crystal; system; functional; remark; Al 3p AO contribution to the excess-electron MO (rearranged anion) [%]; √⟨r²⟩ for the orbital holding the added electron in the rearranged anion [Å]
gaseous Al(O2CH); name: (formato)aluminium; ωB97M-V//ωB97X-D3(BJ); the ion is at best metastable; 96; 2.9